Simulation summary

Compound  Symmetry  Functional  Result
ZrNb$_{2}$Al$_{5}$  I4/mmm  DFT-r2SCAN  Zr-4d N(E$_{F}$) per eV per Zr atom 0.62; Nb-4d N(E$_{F}$) per eV per Nb atom 0.70; Al-3p N(E$_{F}$) per eV per Al atom 0.16
beta-Na$_{2}$CuP$_{2}$O$_{7}$  -  r2SCAN+U  minimum P–O interatomic distance 1.50 Å; minimum Cu–O interatomic distance 1.91 Å; minimum Na–O interatomic distance 2.30 Å
TaFeAl  Imma  DFT-r2SCAN  volume per atom 14.3 Å³/atom
Mn$_{3}$Pt  I4/mmm  DFT-r2SCAN  absorption cross section per unit volume of a small sphere in water from 400 to 700 nm 12 μm²/μm³; absorption cross section per unit volume of a small sphere in water from 700 to 1350 nm 5.6 μm²/μm³
Cs$_{2}$BaPu$_{2}$O$_{7}$  I4/mmm  r2SCAN+U  convex hull distance ΔE$_{hull}$ 0.0 meV atom⁻¹; crystal density 7.38 g cm⁻³
Cs4UCl7  C2/m  r2SCAN+U  volume per atom 40.2 Å³/atom
antiperovskite Ce$_{3}$AlN  Pm-3m  DFT-r2SCAN  saturation magnetization 0.26 T; spin polarization of the density of states at the Fermi level 58 %
Sc$_{2}$SbSe  Pnma  DFT-r2SCAN  volume per atom 23.4 Å³/atom